DFT results

## ordered Cd0.5Zn0.5S in R3m
WC results
ΔHf: -0.7 eV per atom

## CoHg3O4 in Cm
DFT-PBEsol results
density: 9.672 g/cc
mean NN distance: 1.981 Å
lattice parameter a: 11.84 Å
unit-cell edge length b: 6.396 Å
lattice parameter c: 8.126 Å
∠(a, c) of the conventional cell: 126.0 °

## Li2O in Pn-3m
hybrid DFT (HSE06) results
calculated bandgap energy: 4.4 eV
measured: Li2O (Fm-3m): band gap 8.0 eV (single crystal)

## ordered GaSe0.25S0.75 in P3m1
r2SCAN+D3(BJ) results
average volume per atom: 22 Å^3/atom

## Ge4SSe2Te in Pm
r2SCAN+rVV10 results
harmonic average of the effective mass of holes over crystal directions: 0.434 m_e

## As2Ga4NP in Pmm2
PBE+D3(BJ) results
density: 4.609 g/cc
mean NN distance: 2.137 Å
lattice parameter a: 3.817 Å
unit-cell edge length b: 6.622 Å
lattice parameter c: 6.751 Å
first-shell ⟨d⟩ at the Ga site: 2.154 Å

## CrRuAs2 in Pmc21, on the lattice of CrFeAs2
DFT-PBE results
electronic density of states near the Fermi level (within about 0.2 eV): 0.593 states/eV per atom
spin polarization near EF: 2.04 %
maximum local spin moment: 1.414 μB

## ordered Zn0.5Hg0.5Te in R3m, +2% equibiaxial strain in (0001)
PET-OMAD-S (machine-learned potential) results
average volume per atom: 32 Å^3/atom

## AsCo4Sb3Zr4 in P-43m
RPBE results
bulk modulus B0: 134 GPa

## cubic GeI3Rb, constrained to the CsGeI3 lattice
DFT (r2SCAN) results
conduction-band effective mass: 0.09 m_e

## AuHf2 in I4/mmm, +4.5% equibiaxial strain in (001)
PET-OMat-S (machine-learned potential) results
strain-induced change in total energy: 27.93 meV/atom
mean biaxial stress (tension positive): 4.779 GPa

## Se4SiZr in P-4m2, at 1 GPa
DFT-PBEsol results
change in cell volume: -1.394 %

## Al3EuGa in I-4m2, +2% biaxial (001) strain at constant perpendicular cell length
SevenNet-l3i5 (machine-learned potential) results
strain-induced change in total energy: 5.462 meV/atom
mean biaxial stress (tension positive): 1.947 GPa

## Ge3Sn in P63mc
PBE0 results
remark: doubtful: the step to a band edge, which was taken from another method's bands, may not hold here
calculated bandgap energy: 0.2 eV

## BaAl2ZrO6 in Imm2
DFT-PBE results
ΔHf: -2.9 eV per atom

## Fe9Pd2Pt in Cmmm
EAM (force field) results
isotropic shear modulus μ (Hill approximation): 44.45 GPa
E_VRH: 121.0 GPa
isotropic Poisson ratio (VRH): 0.361
longitudinal acoustic velocity (polycrystalline average): 4.493 km/s
polycrystalline transverse sound velocity: 2.094 km/s
Debye temperature derived from elastic moduli: 303.0 K

## RuSi in P63/mmc, at 4.5 GPa
DFT (r2SCAN) results
average volume per atom: 14 Å^3/atom

## WAsI in Pm, -1.5% biaxial strain in the (001) plane
rev-vdW-DF2 results
calculated bandgap energy: 0.0 eV

## ordered Cs0.5Rb0.5Cl in P4/mmm, +1% equibiaxial strain in (001)
DFT-PBE results
average volume per atom: 35 Å^3/atom

## HfTi3O8 in Cm, +2% biaxial strain in the (100) plane
DFT-PBE results
conduction-band effective mass: 0.66 m_e

## As2Se4Sn, nanosheet, constrained to the SnSc2Se4 lattice
hybrid DFT (HSE06) results
remark: doubtful
EA: 4.6 eV

## kochkarite (Bi4PbTe7), +1.6% [11-20] uniaxial strain
PBE+D3(BJ) results
conduction-band effective mass: 0.11 m_e
measured: Bi4PbTe7 (P-3m1): electron mass 0.29 m_e (strongly degenerate n-type, plasma edge reflectivity)

## NaO3Ta in R3c
DFT-PBE results
density: 6.851 g/cc
mean NN distance: 2.047 Å
lattice parameter a: 5.544 Å
lattice parameter c: 13.77 Å
mean distance between the sodium site and the 6 closest atoms: 2.551 Å
measured: NaO3Ta (perovskite type, Pnma): density 7.119 g/cm³ (X-ray cell volume)

## GaInSeTe2 in R3m
DFT (LDA) results
ΔHf: -0.3 eV per atom

## CN3VW3 in P3m1, strained +1.5% in shear between [11-20] and [1-100]
DFT-PBEsol results
mean NN distance: 2.140 Å
minimum first-shell distance around W: 2.140 Å
distance from W to its farthest first-shell neighbor: 2.194 Å

## CoMn in Pm-3m
WC results
electronic density of states near the Fermi level (within about 0.2 eV): 0.890 states/eV per atom
spin polarization near EF: 82.19 %
maximum local spin moment: 2.772 μB

## HfSe8Ta2Zr in P2/m, +3% equibiaxial strain in (001)
r2SCAN+D3(BJ) results
lattice parameter a: 6.469 Å
unit-cell edge length b: 3.713 Å
lattice parameter c: 12.27 Å
density: 7.117 g/cc
mean NN distance: 2.631 Å
minimum first-shell distance around Zr: 2.694 Å

## smithsonite (ZnCO3) in R-3c, -2.4% uniaxial strain along [0001]
HSE06@PBE results
calculated bandgap energy: 5.9 eV

## cubic CMo
SevenNet-0 (machine-learned potential) results
longitudinal acoustic velocity (polycrystalline average): 6.886 km/s
polycrystalline transverse sound velocity: 2.085 km/s
Debye temperature derived from elastic moduli: 323.1 K
measured: CMo (phase not stated): Debye temperature 620 K

## TaNb2WRu2 in P4mm
SevenNet-l3i5 (machine-learned potential) results
isotropic shear modulus μ (Hill approximation): 28.70 GPa
E_VRH: 82.17 GPa
single-crystal elastic constant C11: 214.7 GPa
single-crystal elastic constant C12: 201.8 GPa
single-crystal elastic constant C13: 182.9 GPa
single-crystal elastic constant C33: 239.5 GPa

## Ba2O6SbTa in P4/mmm
DFT-PBE results
electronic density of states near the Fermi level (within about 0.2 eV): 0.109 states/eV per atom

## ordered Mg0.2Zn0.8O in I-4, -1% equibiaxial strain in (001)
MACE-MPA-0 (machine-learned potential) results
average volume per atom: 12 Å^3/atom